[PBEsol] Ca2ThB6C6 (space group Pbam, orthorhombic): B0 = 166 GPa